Simulation summary

InAsS (P2₁/m) was studied in LDA, where its formation energy from the elements equals -0.40 eV/atom.

Within PBEsol, Pd₂K₄S₃O₃ (Cm) is found to have a formation energy from the elements of -0.73 eV/atom.

Within HSE06, Ta4CoP (I422) is found to have a formation energy from the elements of -0.57 eV/atom.

Within PBEsol, MoSiC₂ (R3m) is found to have a formation energy from the elements of 0.28 eV/atom.

CdSiF₆ (Fm3̄m) was studied in HSE06, where its formation energy from the elements equals -2.96 eV/atom.

LaGe5 (Immm) was studied in SOGGA11, where its formation energy from the elements equals -0.45 eV/atom.

Within TM, GaAl₄As₂Bi₃ (I4̄m2) is found to have a formation energy from the elements of 0.05 eV/atom.

Within SOGGA11, In3Al3As2Sb4 (P3m1) is found to have a formation energy from the elements of -0.13 eV/atom.

InGaNAs (Pmn2₁) was studied in LDA, where its formation energy from the elements equals -0.24 eV/atom.

scandium hafnium sulfide (ScHfS) (P4/nmm) was studied in LDA (remark: doubtful: it includes the strain energy of another functional's geometry), where its formation energy from the elements equals -1.29 eV/atom.

Within HSE06, SrMgZrPt₂ intermetallic (I4̄m2) is found to have a formation energy from the elements of -0.87 eV/atom.

Within LDA, Ba2NiSi3 (Pmm2) is found to have a formation energy from the elements of -0.50 eV/atom.

Within PBEsol, FrScO2 (P63/mmc) is found to have a formation energy from the elements of -2.52 eV/atom.

Within BEEF-vdW, Mo₂Ni intermetallic (I4/mcm) is found to have a formation energy from the elements of 0.09 eV/atom.

ordered AlAs₀.₂₅Sb₀.₇₅ (I4̄2m) was studied in LDA, where its formation energy from the elements equals -0.26 eV/atom.

potassium lithium antimonide (KLi₂Sb) (R3m) was studied in r²SCAN, where its formation energy from the elements equals -0.68 eV/atom.